Crystal  Symmetry  System  Theory  Remark  Surface energy [J/m2]  experiment
AlCu  R-3m, No. 166  (11-20) facet, 6.9 Å thick layer  WC  doubtful: it includes the strain energy of another functional's geometry  1.46  -
Ta2TiW3  P2/m, No. 10  (1 0 0) facet, 5.6 Å thick layer  PBEsol  doubtful: it includes the strain energy of another functional's geometry  3.35  -
AsTa  P-6m2, No. 187  (11-20) facet, 8.4 Å thick layer  PBE  doubtful: it includes the strain energy of another functional's geometry  1.97  -
TaNbC2  R-3m  (10-10) surface, 3.7 Å film  PBE  -  2.74  -
As2Cr2I2V  C2/m, No. 12  (0 0 1) facet, 18.4 Å thick layer  SevenNet-l3i5 (machine-learned potential)  -  0.13  -
rutile O2Ti  -  (1 0 0) facet, 9.3 Å thick layer  PBE  -  0.58  O2Ti (rutile, P42/mnm): mean surface energy = 2.2 J/m² (surface enthalpy)
GeNiPdSi  Pmn2_1, No. 31  (1 0 0) facet, 5.2 Å thick layer  PBEsol  -  1.56  -
BaAl4  I4/mmm  (100) surface, 6.8 Å film  PET-OMAD-S (machine-learned potential)  -  0.79  -
D023 Al3Zr  -  (1 0 0) facet, 10.0 Å thick layer  EAM (force field)  -  1.03  -
Mo  -  (1 1 0) facet, 19.8 Å thick layer  spline MEAM (force field)  -  2.62  Mo (Im-3m): mean surface energy = 2.6 J/m²
AlBN2  P3m1, No. 156  (11-20) facet, 4.3 Å thick layer  LAK  doubtful: it includes the strain energy of another functional's geometry  1.54  -
Nb2Se3  P2_1/m, No. 11  (0 1 0) facet, 5.2 Å thick layer  PBE  -  0.67  -